- Ca2Pd2Cu, slab model of the (100) surface, ~7 Å thick, indexed on the ordered crystal's axes: DFT (PBEsol) cell parameter a 5.498 Å, length of lattice vector b 15.25 Å, nearest-neighbor distance averaged over all atoms 2.644 Å, thickness between the outermost atoms 6.305 Å